Calculated properties

Q: What does r²SCAN+D3(BJ) give for anatase TiO2 (I41/amd) (+1% biaxial strain in the (001) plane)?
A: The energy relative to the unstrained cell is 2.175 meV/atom and the mean in-plane stress, positive in tension is 3.113 GPa.

Task: estimate the MACE-MPA-0 (machine-learned potential) result for TaWCo3Cu (R3m) (+0.5% biaxial strain in the (0001) plane).
Answer: energy relative to the unstrained cell 0.759 meV/atom and mean in-plane stress, positive in tension 1.871 GPa

Q: What does DFT (PBE) give for Pd6Ge2Si (#189) (biaxial ε_∥ = +1.2%, (0001) plane) (remark: doubtful)?
A: The energy relative to the unstrained cell is 2.262 meV/atom.

Q: What does PET-MAD-S 1.6 (machine-learned potential) give for α-Ta2C (P-3m1) (-1.5% biaxial strain in the (0001) plane)?
A: The energy relative to the unstrained cell is 8.934 meV/atom and the mean in-plane stress, positive in tension is -6.889 GPa.

Q: What does PET-OMat-S (machine-learned potential) give for GeSi3O8 (P2/m) (-1% biaxial strain in the (001) plane)?
A: The energy relative to the unstrained cell is 2.836 meV/atom and the mean in-plane stress, positive in tension is -5.509 GPa.

Task: estimate the rigid-ion Morse (force field) result for ordered Sn0.5Ge0.25Si0.25O2 (#10) (biaxial ε_∥ = +0.75%, (001) plane).
Answer: energy relative to the unstrained cell 1.447 meV/atom and mean in-plane stress, positive in tension 2.950 GPa

Task: estimate the GFN1-xTB (tight binding) result for InGa5P3As3 (#6) (uniaxial [100] strain of -3%).
Answer: energy relative to the unstrained cell 5.586 meV/atom and uniaxial stress, positive in tension -2.568 GPa

Q: What does DFT (PBEsol) give for ordered Cd0.5Zn0.5O (#156) (-3% [0001] uniaxial strain, lateral dimensions fixed)?
A: The energy relative to the unstrained cell is 8.096 meV/atom and the uniaxial stress, positive in tension is -5.908 GPa.